Computed values

OH-terminated m-ZrO$_2$(-111) (4.5 bridging OH nm⁻²), Br atom (bonded to Hf, and to Zr of the surface; accepting an H bond from O; one of 2 alike) of intact adsorbed HfBr4, coverage 0.75 per nm²; HSE06 ΔSCF on r2SCAN+rVV10 geometries (remark: its lab check passed, but had no case like this; a bond of the surface opens); E$_B$(Br 3d5/2) (adsorbate-free surface E$_{vac}$ = 0, calibrated to one experimental line): 73.75 eV
reaction Ir(EtCp)(chd)* → Ir(chd)* + (EtCp)* on Ir(211) precovered with 7.7 O per nm², 1.82 nm² cell, chd: 1,3-cyclohexadiene; harmonic transition-state theory on r2SCAN+rVV10//rev-vdW-DF2 (remark: the same calculation in rev-vdW-DF2 missed its lab check on clean surfaces' barriers; the barrier may be too high, as the path starts above the reactants' lowest state; may be too fast, as any rise to the separated fragments isn't counted); common logarithm of the reaction probability per surface collision from the gas phase at 300 °C, layer blocking not included: 0.0
amorphous indium gallium oxide with an atomic In:Ga ratio of 1:5, H that isn't a hydroxyl's at an O vacancy holding one H (charge 0; with one electron trapped on metals); LAK on r2SCAN geometries (remark: not checked against measurements; a learned potential made the glass; such forms are almost never the stable ones; some sites may ionize in a larger cell; some sites aren't minima in HSE06; some sites have a separate and much higher structure than the next lower charge's); ¹H isotropic hfc, mean over 9 sites where it bonds to 1 In and 1 Ga: 38 MHz
bulk MnCl$_2$ crystal (R-3m), etch reaction MnCl2(s) + 2 PEt3(g) → MnCl2(PEt3)2(g); RPBE//r2SCAN+rVV10 (remark: only r2SCAN+rVV10 has a lab check's verdict); total reaction energy per atom removed: -0.58 eV
m-phase HfO$_2$ (P21/c) containing barium at 3.12% and tungsten at 3.12% of all cations, stress-free, one quasi-random Hf30BaWO64 cell; r2SCAN+rVV10 (remark: not checked against measurements); ⟨ε$_∞$⟩: 4.69
planar-constrained layered-hexagonal Al$_{0.67}$Sc$_{0.33}$N:P (P on 2.08% of anion sites), stress-free, one quasi-random Al32Sc16PN47 cell; GGA-PBEsol (remark: not checked against measurements); a-axis lattice parameter: 3.443 Å; unit-cell parameter c: 4.321 Å
the aqueous cleavage of the Si-N bond of Si(NH2)F2-N(SiH3)2 (a cluster model of silicon nitride) by F⁻ with NH4⁺, 3 further explicit waters, etchant at 1 mol/L, its parts already together, associative path; ωB97M-V/SMD//B3LYP-D4 (remark: this method missed its lab check); ΔE$_{elec}$ of hydrogen-transfer TS4 relative to infinitely separated reactants: -88.6 kJ mol⁻¹; electronic energy ΔE of the fourth reaction intermediate (adduct) referenced to infinitely separated reactants: -103.3 kJ mol⁻¹; ΔE$_{elec}$(separated reactants → TS5, Si–N bond breaking): -91.8 kJ mol⁻¹; ΔE$_{elec}$ of the product complex vs. separated reactants: -147.7 kJ mol⁻¹
clean Ta(110) surface, Cl atom (in ClH2Si; bonded to Si) of the adsorbed product of the step SiH2Cl2 → SiH2Cl* + Cl*, coverage 0.81 per nm²; r2SCAN on r2SCAN+rVV10 geometries (remark: the product may have lower forms); ground-state partial charge on Cl from Bader analysis: -0.75 e; Bader charge on Cl in the core-hole state, including the charge of the hole: -0.06 e; adsorbate Bader electron gain in the core-hole state (overstates charge transfer): 0.70
titanium diboride (P6/mmm), AlB2-type structure, in shear on (10-10) along [-12-10], other stresses relaxed; RPBE (remark: the same calculation in r2SCAN missed its lab check); theoretical strength in shear τ$_{th}$ (first local maximum of the Cauchy stress): 60.3 GPa
monoclinic HfO2 (P21/c), Lu on Hf's site next to interstitial Li, charge +1, spin 1/2, about C1 symmetry, nucleus: O with 1 Li at 1.80 Å, 2 Hf at 2.05 to 2.16 Å and 1 Lu at 2.21 Å, 2.82 Å from the atom with the most spin; PBEsol on HSE06 geometries; isotropic part of the ¹⁷O hyperfine tensor: -7.38 MHz; electron–nuclear dipolar coupling constant T for ¹⁷O (A∥ = A$_{iso}$ + 2T): -8.99 MHz; Voronoi spin population of the atom: 0.056 electrons
Hf(NH$_2$)F$_3$/HfN(100) with mixed Hf/N termination; rev-vdW-DF2; shortest Hf–N bond length between adsorbate and surface: 2.02 Å; nearest-neighbour distance from adsorbate Hf to surface Hf: 3.14 Å; shortest F–Hf bond length between adsorbate and surface: 2.27 Å; shortest N–Hf bond length between adsorbate and surface: 2.36 Å; longest intra-adsorbate Hf-F bond length: 2.08 Å; d_Hf–N of the adsorbed species: 2.17 Å
wurtzite aluminium nitride, boron atom occupying an aluminum lattice site adjacent to a boron atom occupying an aluminum lattice site, charge +1, C1 symmetry, local vibrational mode: the highest of 2; r²SCAN; fraction of the mode's kinetic energy on the defect B atom that is closer to its nearest N: 0.59; highest single-atom kinetic energy fraction of the mode among 3 N neighbors at 1.53 Å from the defect B atom: 0.13; fractional contribution to the mode's kinetic energy from the 2nd largest contributor of 3 nitrogen atoms 1.53 Å from the defect's boron: 0.08; kinetic energy distribution (KED) fraction for the 3rd most contributing of 3 N atoms located 1.53 Å from the defect B: 0.03; tilt of the oscillation direction away from the c-axis for the defect's boron with the smaller separation from its nearest nitrogen: 80 degrees
amorphous In-Ga-Zn-O (In:Ga:Zn = 1:1:2), O atom (bonded to 2 Ga and 1 Zn; 3.97 Å from the defect) at interstitial H (charge -1; as H on metal; nearest metals Zn at 1.6 Å, Ga at 1.7 Å, Ga at 3.5 Å, In at 3.5 Å and In at 3.6 Å); LAK on r2SCAN geometries (remark: such values missed their lab check; a learned potential made the glass; usually not the lowest form at this charge); ¹⁷O QCC (C_Q): 4.48 MHz
unsupported (110) thin film of fluorite-structured CeO$_2$ (Fm-3m) with 8 cation layers, with 2 HCl taken up on each face per 42 Å² cell; LDA on r2SCAN+rVV10 geometries (remark: not checked against measurements); surface energy (mean of both faces, relative to the crystal and free HCl at 0 K): 0.0 J m⁻²; relative energy with respect to bulk fluorite (Fm-3m) and gas-phase HCl at 0 K: -4.6 meV per cation; binding energy per adsorbed HCl relative to the pristine film (negative for favorable binding): -1.761 eV
interstitial Rh atom in Si-rich hydrogenated amorphous silicon nitride (a-SiN:H) containing 13 at.% H, charge +3, Fermi level at mid-gap, mean over cells' lowest sites; PBEsol on r2SCAN geometries (remark: not checked against measurements; the glass is a bond-switching model); E$_{sol}$ vs. bulk Rh: 3.97 eV; solution energy (atomic Rh reference): -2.71 eV
(2×2)-O_fcc/Pt(111) at θ_O = 0.25, C atom (in C2H3O; bonded to O and C, and to O of the surface) of reacted acetic acid (split into C2H3O (on O and Pt) and OH (on Pt)), coverage 0.94 per nm²; r2SCAN+rVV10 (remark: other products may be lower); d(C–O): 1.27 Å; d(C–C): 1.50 Å; adsorbate–substrate bond distance d(C–O): 1.27 Å; height relative to the topmost heavy atom of the surface before adsorption: 1.5 Å
amorphous In-Ga-Zn-O (In:Ga:Zn = 5:1:3), O atom (bonded to 2 In, 1 Ga and 1 Zn; 3.35 Å from the defect) at an O vacancy holding one H (charge -1; as H on metal; the missing O was bonded to 3 In and 1 Zn; nearest metals In at 1.6 Å, In at 2.0 Å, Zn at 2.1 Å, In at 2.7 Å and In at 3.4 Å); HSE06 on r2SCAN geometries (remark: such values missed their lab check; a learned potential made the glass; it may ionize in a larger cell; metals trap two of the electrons, and in HSE06 such forms are almost never as stable as charge +1); ¹⁷O QCC (C_Q): -3.09 MHz
Mn_Ru substitutional defect at the Σ7 (321)[-111] symmetric tilt GB in RuAl (CsCl type), one solute atom per 1.00 nm²; r²SCAN (remark: not checked against measurements); E$_{seg}$,min (from a substitutional site in bulk RuAl, negative if bound): -0.17 eV
zirconium(IV) carbide (Fm-3m), B$_{i}$ migration, at the highest saddle for diffusion in three dimensions, B next to 2 C; r²SCAN; minimum B-C distance: 1.48 Å; B offset from the nearest ideal C position: 1.66 Å; site-to-site distance d for the B jump: 2.05 Å
amorphous In-Ga-Zn-O (In:Ga:Zn = 5:1:6), Zn atom (bonded to 4 O; 2.73 Å from the defect) at interstitial H (charge +1; as a hydroxyl; nearest metals In at 2.6 Å, Zn at 2.7 Å, In at 2.8 Å, In at 2.8 Å and Ga at 2.9 Å); r²SCAN (remark: such values missed their lab check; a learned potential made the glass); ⁶⁷Zn C_Q: -19.7 MHz; asymmetry parameter of the nuclear quadrupole interaction: 0.67
MoO$_2$Br$_2$(a) → MoOBr$_2$(a) + O(a) on the Mo(321) surface with a preadsorbed aluminum density of 5.4 atoms/nm², 1.11 nm² cell; harmonic transition-state theory on rev-vdW-DF2 (remark: this method missed its lab check on clean surfaces' barriers; it may split as it lands; may be too fast, as any rise to the separated fragments isn't counted); base-10 logarithm of the forward reaction rate constant in s⁻¹ at 200 °C: 9.1; base-10 logarithm of the forward reaction rate constant in s⁻¹ at 300 °C: 9.8; base-10 logarithm of the forward reaction rate constant in s⁻¹ at 400 °C: 10.3
germanium (Fd-3m), Fe interstitial at the 90° Shockley partial dislocation, Burgers vector 1/6⟨112⟩, line along ⟨110⟩, glide plane (111), core structure: glide set, with the double-period reconstruction, one defect per 16.1 Å of line; HSE06 on r2SCAN geometries (remark: not checked against measurements; an electronic state is unsure); thermodynamically stable defect charge state at the core, midgap Fermi level: 1 e; lowest-formation-energy charge state in the bulk crystal, E$_F$ at midgap: 1 e; charge transition level ε(+1/0) at the dislocation core, relative to the bulk VBM: 0.42 eV
adatom on W(110), reaction W(CO)4* + CO(g) → W(CO)5* at the added W atom (originally bonded to 4 W), 1.77 nm² cell; rev-vdW-DF2//r2SCAN+rVV10 (remark: not checked against measurements; a state may be metastable); reaction energy of the ligand's uptake: -1.32 eV
a regular Si-N bond near the interface of nitrided SiO2 on the polar faces of 4H-SiC, 1.2 Å into the 4H-SiC from interface 2, the C face, (000-1), of 4H-SiC against nitrided SiO2, total charge 0, reaction: among the atoms of Si-N + H2O, a step that breaks O-H and forms N-H and Si-O; HSE (remark: one path at one site in one model; not checked against measurements); reaction energy: 0.10 eV